{"formula": "Pt₃AuAl₈", "sg": "Pm-3m, no. 221", "xc": "rMS-RPBEl", "remark": "doubtful", "alloy formation enthalpy from the Fm-3m parent compounds AuAl₂ and PtAl₂ [meV/atom]": -3.123}